Computed values

When Nb2Ni9Ag intermetallic (space group P4/mmm, No. 123) is calculated with r2SCAN, the magnetic moment per atom is 0.0 μ_B/atom. We ran r2SCAN on Mn2CeGeN (space group Cmcm, No. 63) and found that its magnetic moment per atom is 0.2 μ_B/atom. When manganese cobalt ruthenium antimonide (MnCoRuSb) (space group F-43m, No. 216) is calculated with r2SCAN, the magnetic moment per atom is 1.3 μ_B/atom. When calcium tin vanadium oxide (Ca2SnVO6) (space group P2_1/c, No. 14) is calculated with r2SCAN+U, the magnetic moment per atom is 0.1 μ_B/atom. We ran r2SCAN on La2CrIr3P4 (space group P-4m2) and found that its magnetic moment per atom is 0.0 μ_B/atom. When V6CrNi intermetallic (space group Cmmm, No. 65) is calculated with r2SCAN, the magnetic moment per atom is 0.0 μ_B/atom. When sodium yttrium manganese sulfide (Na3Y3MnS8) (space group R-3m, No. 166) is calculated with r2SCAN, the magnetic moment per atom is 0.0 μ_B/atom. We ran r2SCAN+rVV10 on LiInNpBr6 (space group P-31c) and found that its magnetic moment per atom is 0.0 μ_B/atom. We ran r2SCAN+U on PtNiTeO6 (space group P4_2nm, No. 102) and found that its magnetic moment per atom is 0.0 μ_B/atom. When strontium copper iron oxide (Sr3CuFe2O9) (space group P-3m1, No. 164) is calculated with r2SCAN+U, the magnetic moment per atom is 0.0 μ_B/atom. We ran r2SCAN+U on lithium manganese fluoride (LiMn2F6) (space group C2, No. 5) and found that its magnetic moment per atom is 1.0 μ_B/atom. When HfFeP (space group Pnma) is calculated with r2SCAN, the magnetic moment per atom is 0.0 μ_B/atom. We ran r2SCAN on Zn4MnSe5 (space group R3m) and found that its magnetic moment per atom is 0.0 μ_B/atom. When Cr2TiSe4 (space group C2/m) is calculated with r2SCAN, the magnetic moment per atom is 1.1 μ_B/atom. We ran r2SCAN+rVV10 on NpHTeI (space group R3m, No. 160) and found that its magnetic moment per atom is 0.8 μ_B/atom. When YTi2CoIr intermetallic (space group I4mm, No. 107) is calculated with r2SCAN, the magnetic moment per atom is 0.0 μ_B/atom. When HfCoRhZn (space group F-43m) is calculated with r2SCAN, the magnetic moment per atom is 0.0 μ_B/atom. When Nb12NiGa3 intermetallic (space group Pmmm, No. 47) is calculated with r2SCAN, the magnetic moment per atom is 0.0 μ_B/atom. When sodium silver cerium bromide (NaAg2CeBr6) (space group R3, No. 146) is calculated with r2SCAN+U, the magnetic moment per atom is 0.1 μ_B/atom. When Sc5InGa6 intermetallic (space group Immm, No. 71) is calculated with r2SCAN, the magnetic moment per atom is 0.0 μ_B/atom. We ran r2SCAN+U+rVV10 on MnBr2 (space group P-3m1) and found that its magnetic moment per atom is 0.0 μ_B/atom. We ran r2SCAN on Cs2KC2O6 (space group C2/m, No. 12) and found that its magnetic moment per atom is 0.1 μ_B/atom. When Tl2MnZr2Te6 (space group C2/m) is calculated with r2SCAN+rVV10, the magnetic moment per atom is 0.0 μ_B/atom. We ran r2SCAN on Ni7Au2 (space group P-31m) and found that its magnetic moment per atom is 0.6 μ_B/atom. We ran r2SCAN+rVV10 on chromium selenide (CrSe3) (space group P2_1/c, No. 14) and found that its magnetic moment per atom is 0.0 μ_B/atom. We ran r2SCAN on MgTi intermetallic (space group Cmme, No. 67) and found that its magnetic moment per atom is 0.0 μ_B/atom. When cesium barium uranium selenide (Cs2BaUSe4) (space group P2/m, No. 10) is calculated with r2SCAN+rVV10, the magnetic moment per atom is 0.2 μ_B/atom. We ran r2SCAN on FrAmO11N3 (space group R-3c, No. 167) and found that its magnetic moment per atom is 0.2 μ_B/atom. When magnesium indium vanadium fluoride (MgIn2VF6) (space group Fm-3m, No. 225) is calculated with r2SCAN+U, the magnetic moment per atom is 0.3 μ_B/atom. We ran r2SCAN on 6H-TcBaO3 (space group P6_3/mmc, No. 194) and found that its magnetic moment per atom is 0.0 μ_B/atom. When vanadium copper antimonide (V2CuSb3) (space group P-4m2, No. 115) is calculated with r2SCAN, the magnetic moment per atom is 0.4 μ_B/atom. When MnFe7 intermetallic (space group Im-3m, No. 229) is calculated with r2SCAN, the magnetic moment per atom is 2.8 μ_B/atom.